We ran r2SCAN on the sulfur interstitial (S_i) in orthorhombic Ni3Si2 (Cmcm, No. 63) and found that its volume that one added S atom takes up is 16.6 Å³ and its change of the cell's net moment with one S atom added is 0.00 μB. We ran r2SCAN on the sulfur interstitial (S_i) in monoclinic YAl3N4 (Cm, No. 8) and found that its volume that one added S atom takes up is 19.1 Å³ and its change of the cell's net moment with one S atom added is 0.00 μB. When the sulfur interstitial (S_i) in monoclinic Sc3In2Te6 (C2/m, No. 12) is calculated with r2SCAN+rVV10, the volume that one added S atom takes up is 38.4 Å³ and the change of the cell's net moment with one S atom added is 0.00 μB. When the sulfur interstitial (S_i) in thortveitite-type Sc2Ge2O7 is calculated with r2SCAN, the volume that one added S atom takes up is 8.3 Å³ and the change of the cell's net moment with one S atom added is 0.00 μB. When the sulfur interstitial (S_i) in cubic V3Ga2C (P4132, No. 213) is calculated with r2SCAN (remark: with one C atom pushed out of its site), the volume that one added S atom takes up is 22.6 Å³. When interstitial S in Y4CoGa12 (Im-3m) is calculated with r2SCAN, the volume that one added S atom takes up is 28.8 Å³ and the change of the cell's net moment with one S atom added is 0.00 μB. When interstitial S in Ge2SbTe4 (C2/m) is calculated with r2SCAN+rVV10, the volume that one added S atom takes up is 43.9 Å³ and the change of the cell's net moment with one S atom added is 0.00 μB. When the sulfur interstitial (S_i) in orthorhombic Nb3SiC (Cmcm, No. 63) is calculated with r2SCAN (remark: with one C atom pushed out of its site), the volume that one added S atom takes up is 18.3 Å³.